crystal; symmetry; functional; result
MnBO3; P21/m; r2SCAN+U; formation energy per atom -2.3 eV per atom
Ru3Ca2O8; C2/m; DFT-r2SCAN; "K/G 2.86; longitudinal wave speed cL 6.24 km/s; transverse sound velocity 3.05 km/s; average speed of sound 3.43 km/s; Debye temperature θD 436 K; κ_min 1.3 W/(m·K)"
ZnCs4Sb2; R-3m; r2SCAN+rVV10; "zinc electric field gradient (Vzz) -14.3 ×10²¹ V/m²; asymmetry parameter of the electric field gradient at Zn 0.00; Zn quadrupolar coupling magnitude 42.0 MHz; highest nuclear quadrupole resonance frequency of zinc 12.6 MHz; antimony electric field gradient (Vzz) 10.3 ×10²¹ V/m²; asymmetry parameter of the electric field gradient at Sb 0.00"
Al2S2BrCl; Cm; r2SCAN+rVV10; atomic volume 25 Å^3/atom
RuTiScO6; P-31c; DFT-r2SCAN; "band-gap shift per unit pressure -3.9 meV/GPa; calculated derivative of the band gap with respect to ln V 0.70 eV; calculated rate of change of the minimum vertical gap with the natural logarithm of volume 0.66 eV; logarithmic volume derivative of the magnetic moment 0.13; incompressibility K 181 GPa"
PtTi; P21/m; DFT-r2SCAN; abs(m_spin) on Ti (SOC) 0.34 μ_B
ZnSc4C2Sb; P-6m2; DFT-r2SCAN; "real part of the dielectric function at 633 nm 1.7; ε″(633 nm) 12"
BaNi3C4O12; R32; r2SCAN+U; largest sphere-integrated spin magnetic moment 1.73 μ_B
Fe7MnSr8O24; Pm-3m; DFT-HSE06; calculated VBM–CBM gap 0.0 eV
InSc2Si; Amm2; DFT-r2SCAN; "indium electric field gradient (Vzz) 7.85 ×10²¹ V/m²; asymmetry parameter of the electric field gradient at In 0.99; In quadrupolar coupling magnitude 147 MHz; highest nuclear quadrupole resonance frequency of indium 22.4 MHz; silicon electric field gradient (Vzz) -1.56 ×10²¹ V/m²; asymmetry parameter of the electric field gradient at Si 0.30"
Ag3Mg(AsO4)2; P1; DFT-r2SCAN; "300 K effective density of valence-band states NV 8.1e+20 per cm³; energy separation to the next valence band of the same spin 0.08 eV; absolute energy difference between the majority- and minority-spin VBMs 0.03 eV"
GaKGe; P-6m2; DFT-r2SCAN; conduction-band effective mass 0.49 m₀